CaScO(BO3) [Pnma]
functional: HSE06 hybrid DFT
theoretical Eg (direct): 6.19 eV